Computed values

| formula | case | method | remark | E_removal (easiest site found, any ligands from the surface) [eV] |
|---|---|---|---|---|
| (11-20) face of 4H-SiC, initially bare, after adsorbing 7.5 HBr per square nanometre | removal of one surface atom as SiBr4(g), 1.07 nm² slab cell | rev-vdW-DF2//r2SCAN+rVV10 | not checked against measurements; an upper bound | 8.23 |
| initially bare Au(100), after adsorbing 17.8 Cl per nm² | removal of one surface atom as AuCl(g), 1.34 nm² cell | RPBE//r2SCAN+rVV10 | not checked against measurements; a lower structure may exist; a rebuilt layer, which a real surface needn't reach; an upper bound | 0.65 |
| MgO(111) (hydroxylated, initial bridging OH: 13.1 nm⁻², HCl adsorbed: 6.6 nm⁻²) | removal of one surface atom as MgCl2(g), 0.92 nm² slab cell | rev-vdW-DF2//r2SCAN+rVV10 | not checked against measurements; a rebuilt layer, which a real surface needn't reach; an upper bound | 2.74 |
| AlN(10-10) terminated with one F per top Al and one H per top N, after adsorption of 8.6 HF per nm² | removal of one surface atom as AlF3(g), 0.93 nm² slab cell | RPBE//r2SCAN+rVV10 | not checked against measurements; a rebuilt layer, which a real surface needn't reach; an upper bound | 2.12 |
| restructured C54 TiSi2(001) with 7.7 O nm⁻² adsorbed on the initially bare surface | removal of one surface atom as SiO(g), 1.57 nm² slab cell | RPBE//r2SCAN+rVV10 | not checked against measurements; a rebuilt layer, which a real surface needn't reach; an upper bound; r2SCAN+rVV10's magnetism here may be an artefact | 2.77 |
| S/NiSi(010) (coverage 7.1 atoms nm⁻², clean starting surface, Pnma cell with b shortest) | removal of one surface atom as SiS(g), 1.13 nm² slab cell | RPBE//r2SCAN+rVV10 | not checked against measurements; a rebuilt layer, which a real surface needn't reach; an upper bound; the starting surface has a lower form | 2.70 |
| GaN(10-10) terminated with one F per top Ga and one H per top N, after adsorption of 1.0 HF per nm² | removal of one surface atom as GaF3(g), 0.99 nm² slab cell | r2SCAN+rVV10 | not checked against measurements; an upper bound | 4.41 |
| W(110) slab, initially bare, with N surface coverage of 14.2 atoms per square nanometre | removal of one surface atom as W(g), 0.85 nm² slab cell | RPBE//r2SCAN+rVV10 | not checked against measurements; a rebuilt layer, which a real surface needn't reach; an upper bound | 8.16 |
| Ru(0001), with a quarter layer of O in hcp hollows (2×2), after adsorbing 15.9 F per nm² | removal of one surface atom as RuF2(g), 1.01 nm² cell | RPBE//r2SCAN+rVV10 | not checked against measurements; a rebuilt layer, which a real surface needn't reach; an upper bound | 2.57 |
| HF-adsorbed a-InGaZnO4 (3.4 HF/nm², initially bare surface) | removal of one surface atom as ZnF2(g), 1.16 nm² slab cell | HSE06//r2SCAN+rVV10 | not checked against measurements; a rebuilt layer, which a real surface needn't reach; an upper bound; one patch of a glass that a learned potential made | 3.66 |
| diamond(111), with one H on each top C atom, after adsorbing 9.1 O per nm² | removal of one surface atom as CO(g), 0.88 nm² slab cell | HSE06//r2SCAN+rVV10 | not checked against measurements; an upper bound | 5.26 |
| HCl-adsorbed a-Al2O3 (7.2 HCl/nm², initially bare surface) | removal of one surface atom as AlCl3(g), 1.11 nm² slab cell | RPBE//r2SCAN+rVV10 | not checked against measurements; a rebuilt layer, which a real surface needn't reach; an upper bound; one patch of a glass that a learned potential made | 3.00 |
| I-covered Si(111) at 2.6 I atoms/nm², starting from the clean (2×2) reconstruction with adatoms and rest atoms | removal of one surface atom as SiI2(g), 1.53 nm² slab cell | rev-vdW-DF2//r2SCAN+rVV10 | not checked against measurements; a rebuilt layer, which a real surface needn't reach; an upper bound | 4.54 |
| Rh(100) slab, initially bare, with I surface coverage of 3.5 atoms per square nanometre | removal of one surface atom as RhI3(g), 1.15 nm² slab cell | RPBE//r2SCAN+rVV10 | not checked against measurements; an upper bound; r2SCAN+rVV10's magnetism here may be an artefact | 6.96 |
| germanium (111) surface, fully hydrogen-terminated with one H per top Ge atom, after adsorbing 9.6 H per nm² | removal of one surface atom as GeH3(g), 1.25 nm² slab cell | RPBE//r2SCAN+rVV10 | not checked against measurements; a rebuilt layer, which a real surface needn't reach; an upper bound | 2.34 |
| Si0.5Ge0.5(100) p(2×2) buckled-dimer surface with 13.1 H atoms nm⁻² adsorbed on the initially clean surface | removal of one surface atom as SiH3(g), 1.23 nm² slab cell | r2SCAN+rVV10 | not checked against measurements; a rebuilt layer, which a real surface needn't reach; an upper bound; one random arrangement of the alloy | 2.81 |
| Ir(111) slab, initially bare, with O surface coverage of 3.9 atoms per square nanometre | removal of one surface atom as Ir(g), 0.76 nm² slab cell | RPBE//r2SCAN+rVV10 | not checked against measurements; an upper bound | 7.45 |
| Mo(211) slab, initially bare, with Br surface coverage of 6.2 atoms per square nanometre | removal of one surface atom as MoBr4(g), 0.97 nm² slab cell | rev-vdW-DF2//r2SCAN+rVV10 | not checked against measurements; an upper bound; r2SCAN+rVV10's magnetism here may be an artefact | 9.00 |
| HF/GeO2(110) (rutile, 8.4 molecules nm⁻² adsorbed on the clean surface) | removal of one surface atom as GeF4(g), 1.07 nm² slab cell | r2SCAN+rVV10 | not checked against measurements; an upper bound; sensitive to the slab's thickness | 3.33 |